Within r2SCAN+rVV10 with HSE06 band edges, F on Se's site in Cd4BeSe5 (I-4) (site 8g at 0.09 0.82 0.78, in the growth that favours it most) is found to have a formation energy with Fermi level at valence band top (charge +1) of 0.62 eV, a formation energy with Fermi level at valence band top (charge 0) of 2.33 eV and a formation energy with Fermi level at valence band top (charge -1) of 3.44 eV.
Ca_Er in spinel Er2MgSe4 (Δμ at the growth limit of lowest defect ΔHf) was studied in r2SCAN+rVV10 with HSE06 band edges (remark: further charges may be stable), where its formation energy with Fermi level at valence band top (charge 0) equals 1.33 eV and its formation energy with Fermi level at valence band top (charge -1) equals 1.60 eV.
Interstitial O in La2Pd2O5 (P42/m) (in the growth that favours it most) was studied in r2SCAN with HSE06 band edges (remark: further charges may be stable), where its formation energy with Fermi level at valence band top (charge 0) equals 1.67 eV, its formation energy with Fermi level at valence band top (charge -1) equals 3.50 eV and its formation energy with Fermi level at valence band top (charge -2) equals 6.10 eV.
Within r2SCAN with HSE06 band edges, Vac_O in beta-La2WO6 (P212121, no. 19) (Wyck. 4a, frac. coords. 0.17 0.3 0.25, most defect-favoring growth limit) (remark: further charges may be stable) is found to have a formation energy with Fermi level at valence band top (charge +2) of -6.00 eV, a formation energy with Fermi level at valence band top (charge +1) of -2.09 eV and a formation energy with Fermi level at valence band top (charge 0) of 1.96 eV.